First-principles data

At the DFT (LDA) level, the Sc2GeSe (10-10) surface (space group R-3m) (4.4 Å thick) shows a vacuum work function of 3.87 eV.

According to DFT-PBEsol, the (110) surface of NbNiAl2 (space group P4/mmm) (4.0 Å film) has a vacuum work function of 4.40 eV.

At the DFT (r2SCAN) level, a (11-20)-oriented film of LaYCu2Si2 (ca. 8 Å thick, in the ordered crystal's own setting, outermost Cu sites occupied by Au) shows a vacuum work function of 3.64 eV.

At the hybrid DFT (HSE06) level, a (110)-oriented film of Zr2PdAl (thickness ≈ 11 Å, In substituted for the outermost Al) shows a vacuum work function of 3.96 eV.

At the hybrid DFT (HSE06) level, the CrSi2 (001) surface (space group Fddd) (10.5 Å thick) (remark: doubtful) shows a vacuum work function of 3.86 eV. In the lab, CrSi2 (P6222) shows a work function of 3.7 eV.

At the hybrid DFT (HSE06) level, the TiNi4P2 (001) surface (space group P4_2/mnm) (8.8 Å thick) shows a vacuum work function of 4.75 eV.

According to HISS, the TiBi4 (001) surface (space group C2/c) (9.0 Å thick) has a vacuum work function of 4.25 eV.

According to HSEsol, the SrMg5In2 (010) surface (space group Immm) (8.7 Å thick) has a vacuum work function of 3.46 eV.

According to hybrid DFT (HSE06), the V2Mo13 (110) surface (space group P-1) (8.3 Å thick) has a vacuum work function of 3.67 eV.

At the MGGAC level, the LaSb (110) surface (space group P4/mmm) (17.5 Å thick) (remark: doubtful) shows a vacuum work function of 3.44 eV.

At the hybrid DFT (HSE06) level, the Cu4Al (101) surface (space group I4/m) (9.2 Å thick) shows a vacuum work function of 4.30 eV.

According to DFT (r2SCAN), the (100) surface of MgAuZn2 (space group I-4m2) (6.1 Å film) (remark: doubtful) has a vacuum work function of 4.09 eV.

According to r2SCAN+rVV10, the ZrCo4Ge6 (100) surface (space group I-42m) (9.2 Å thick) has a vacuum work function of 4.57 eV.

At the HSE12s level, the Mo2CoNiSi2 (11-20) surface (space group R3m) (7.7 Å thick) shows a vacuum work function of 4.50 eV.

According to r2SCAN+SOC, the Ba2ZnAl (11-20) surface (space group R3m) (4.5 Å thick) has a vacuum work function of 2.40 eV.

According to hybrid DFT (HSE06), the Cu8In (100) surface (space group I4/mmm) (3.9 Å thick) (remark: doubtful) has a vacuum work function of 4.15 eV.

According to r2SCAN+SOC, the Sc3Rh4Cu (10-10) surface (space group R-3m) (6.4 Å thick) has a vacuum work function of 3.86 eV.

According to hybrid DFT (HSE06), the Au3InSb2 (110) surface (space group I4/mmm) (8.4 Å thick) has a vacuum work function of 4.38 eV.

At the hybrid DFT (HSE06) level, the HfNb5C4 (100) surface (space group C2/m) (13.2 Å thick) shows a vacuum work function of 4.33 eV.

At the DFT (r2SCAN) level, a free-standing 2D crystal of H2CoO2 (space group P-3m1) (2 monolayers) shows a vacuum work function of 1.81 eV.

According to r2SCAN+SOC, the Ir4Pt5 (110) surface (space group I4/mmm) (11.7 Å thick) has a vacuum work function of 5.64 eV.

According to MGGAC, the Ca8Rh (111) surface (space group Fm-3m) (19.1 Å thick) has a vacuum work function of 2.92 eV.

At the DFT-PBEsol level, a (100) film of ScNiSn (about 10 Å thick, with Ge for the outermost Sn) shows a vacuum work function of 4.34 eV.

At the DFT (LDA) level, the Hf2Ga5 (100) surface (space group P4/mbm) (4.7 Å thick) shows a vacuum work function of 4.12 eV.